| formula | symmetry | system | theory | remark | ΔE‡_diss(NH₃*, r²SCAN) [eV] | dissociative adsorption barrier of gas-phase NH₃ (r2SCAN) [eV] | EFS(NH₃ dissociation, adjacent fragments, r²SCAN) [eV] | r2SCAN saddle-point energy for NH₃ dissociation [eV] |
|---|---|---|---|---|---|---|---|---|
| Cu₂HgSnTe₄ | I-42m, #121 | (0 0 1) surface | r2SCAN | on (001), next to Cu | 2.29 | 1.71 | 1.66 | 1.713 |